DFT-PBEsol run on CoPd [P3̄m1], (101̄0)-oriented surface, 4.6 Å thin film (remark: doubtful: the cells may differ in a second way, such as a distortion that only some of them made, so their differences needn't come from the stated change) finished: surface energy γ = 2.1 J/m2
PBEsol+DMFT run on VMo7 [R-3m] finished: largest screened d-shell local moment in the paramagnetic phase = 0.072 μ_B, highest instantaneous on-site magnetic moment of the d electrons = 1.838 μ_B